Calculations on a top Sn atom (originally bonded to 5 O) carrying 4 OiPr (the surface has 4 H on its O atoms) on clean SnO₂(110) (rutile) (in-plane supercell area: 1.29 nm2) with r2SCAN+rVV10 (remark: a state may be metastable; sensitive to the slab's thickness) yield a Bader charge of the Sn atom of 2.50 e, a total Bader charge of the ligands of -2.42 e, an outward displacement of the Sn atom of 2.88 Å, a length of the Sn atom's shortest bond to the surface of 2.10 Å and a number of the Sn atom's remaining bonds to the surface of 1.